Computed values

We ran r²SCAN on Ca<sub>5</sub>YIr<sub>2</sub> (P2/c) and found that its energy of formation is -0.38 eV per atom.